With HISS, we obtain for a film with its surfaces parallel to the (100) planes of SrMnRhGe2 (thickness ≈ 8 Å, Ti substituted for the outermost Mn) a calculated band gap Eg of 0.00 eV.

Calculations on a LuVO4(0 0 1) slab (space group P2/c) (thickness t = 5.1 Å) with HISS yield an electron affinity χ of 3.99 eV.

Calculations on Co_{Cu} in delafossite CuAlO2 (space group R-3m) (substituted fraction x = 1/16) with AM05 (remark: doubtful: it includes the strain energy of another functional's geometry) yield a ΔE_sub of 1.34 eV.

With HSEsol, we obtain for Ga4As2PBi (space group P-42m) a formation energy referenced to the P-43m phases of Ga4As3Bi and Ga4P3Bi of 2.700 meV per atom.

Calculations on Ba2SiGeN4 (space group I-4) with LAK yield an E_onset (α = 10 μm⁻¹) of 3.545 eV, a reflectance (589 nm) of 17.39 %, a refractive index at a wavelength of 589 nm of 2.430, a k (589 nm) of 0.000, a refractive index at a wavelength of 193 nm of 2.517 and a k (193 nm) of 1.375.

Calculations on neutral v_{F} (next to 2 Mn) in MgMn2P2O8F2 (space group P1) (calculated in a cell of 30 atoms) with PBEsol+DMFT yield a maximum long-time d-shell magnetic moment in the paramagnetic phase of 4.845 μB and a max. d-shell μ_inst of 4.860 μB.

Calculations on W_{La} in rhombohedral LaAlO3 (space group R-3c) (substituted fraction x = 1/8) with HSE12s yield a calculated highest occupied to lowest unoccupied eigenvalue gap of 3.504 eV, a total spin moment per cell of 3 μB and a max. atomic spin moment ms of 1.744 μB.

Calculations on B_{C} (next to 3 Hf, 2 Nb and 1 Ta) in Hf3Ta2NbC6 (space group P-1) (substituted fraction x = 1/12) with GGA-PBEsol yield a D(E) averaged from about 0.4 eV below to about 0.4 eV above EF of 0.274 states/eV per atom.

Calculations on a Fe4Pd4Ni5(1 0 0) slab (space group I4/m) (thickness t = 9.4 Å) with AM05 yield a vacuum work function of 4.30 eV.

Calculations on Ti3Ta2Nb2Ru7 (space group Pm) with r²SCAN yield a unit-cell edge length a of 7.149 angstrom, a cell parameter along the b axis of 3.076 angstrom and a cell length c of 9.701 angstrom.

Calculations on neutral v_{Ta} (16-fold site) in Ta6Ru7 (space group R-3m) (calculated in a cell of 52 atoms) with r²SCAN yield a D(E) averaged from about 0.4 eV below to about 0.4 eV above EF of 1.059 states/eV per atom.

Calculations on neutral v_{Sc} in Sc2HfRu3 (space group P4/mmm) (calculated in a cell of 24 atoms) with GGA-PBEsol yield a D(E) averaged from about 0.4 eV below to about 0.4 eV above EF of 0.900 states/eV per atom.

Calculations on CaMg2MnSe4 (space group Fmmm) with r²SCAN yield a unit-cell edge length a of 7.960 angstrom, a cell parameter along the b axis of 7.963 angstrom and a cell length c of 11.05 angstrom.

With HLE16, we obtain for Sr2CaO3 (space group P-3m1) an electron band mass of 0.67 mₑ.

Calculations on neutral v_{P} (9-fold site) in CaRu6P4 (space group P-6m2) (calculated in a cell of 33 atoms) with r²SCAN yield an average outward breathing displacement of the defect's nearest neighbours of -0.131 angstrom and a largest host-atom relaxation distance of 0.335 angstrom.

With GGA-PBEsol, we obtain for Au substituting for Pd (next to 5 Al and 7 Pd) in Pd5Al3 (space group Pbam) (1 in 20) a D(E) averaged from about 0.4 eV below to about 0.4 eV above EF of 0.343 states/eV per atom.

With GGA-PBEsol, we obtain for Ga6P3As2Sb (space group Pm) a calculated largest spacing between adjacent energy levels near the Fermi level of 0.400 eV and a calculated highest occupied to lowest unoccupied eigenvalue gap of 0.400 eV.

With r²SCAN, we obtain for Cd_{In} in NaAg2InCl6 (space group R3) (substituted fraction x = 1/4) (remark: doubtful) a total spin moment per cell of 0.249 μB and a max. atomic spin moment ms of 0.035 μB.

With OFR2, we obtain for Ti2AgAu3 (space group Imma) (remark: doubtful: it includes the strain energy of another functional's geometry) a ΔEf of -0.30 eV atom⁻¹.

Calculations on Rh_{Ti} in gamma-TiAl (dopant: Rh, 6.25%) with HSE yield a D(E) averaged from about 0.4 eV below to about 0.4 eV above EF of 0.564 states/eV per atom.

Calculations on a (0001) film of Pt2Cu (about 13 Å thick, with Au for the outermost Pt) with GGA-PBEsol (remark: doubtful) yield a vacuum work function of 5.08 eV.

Calculations on Mg5Zn (space group Pmmm) with HSE yield a D(E) averaged from about 0.4 eV below to about 0.4 eV above EF of 0.339 states/eV per atom.

With DSH, we obtain for As_{N} in MgCN2 (space group R-3m) (substituted fraction x = 1/32) a calculated largest spacing between adjacent energy levels near the Fermi level of 5.486 eV and a calculated highest occupied to lowest unoccupied eigenvalue gap of 5.486 eV.

With GGA-PBEsol, we obtain for Ti3MoN2 (space group C2/m) an atomic volume of 12.1 Å³/atom.

With GAM, we obtain for Zr_{V} in Sc2VNi9 (space group P4/mmm) (substituted fraction x = 1/4) a D(E) averaged from about 0.4 eV below to about 0.4 eV above EF of 0.784 states/eV per atom.

With HSE, we obtain for Zn_{Si} in B20 TcSi (substituted fraction x = 1/16) a ΔE_sub of 1.88 eV.

Calculations on P_{Se} (site 1 of 3) in ZrSn4S7Se3 (space group P3m1) (substituted fraction x = 1/9) with vdW-DF-cx (remark: doubtful: it includes the strain energy of another functional's geometry) yield a ΔE_sub of 1.80 eV.

With HSE12s, we obtain for the (100) surface of FeIr2 (space group C2/m) (18.6 Å film) (remark: not the ground state; doubtful: it includes the strain energy of another functional's geometry) an E_surf of 2.68 J/m^2.

Calculations on Cr substituting for Pt in Sr3CuPtO6 (space group C2/c) (1 in 4) with r²SCAN (remark: not the ground state) yield a total spin moment per cell of 6 μB and a max. atomic spin moment ms of 1.765 μB.

With GGA-PBEsol, we obtain for Re substituting for Ni in L12 MnNi3 (space group Pm-3m) (1 in 24) (remark: doubtful) a unit-cell edge length a of 3.516 angstrom, an average distance from the impurity site to the 12 nearest atoms of 2.507 angstrom and a relative variation of the volume per atom of 1.028 %.

Calculations on Ta_{Zr} in ScZrP2 (space group R-3m) (substituted fraction x = 1/7) with r²SCAN yield a D(E) averaged from about 0.4 eV below to about 0.4 eV above EF of 0.367 states/eV per atom.

Calculations on neutral v_{Si} (5-fold site) in CaCu4Si3 (space group P4/mmm) (calculated in a cell of 32 atoms) with HISS yield a D(E) averaged from about 0.4 eV below to about 0.4 eV above EF of 0.260 states/eV per atom.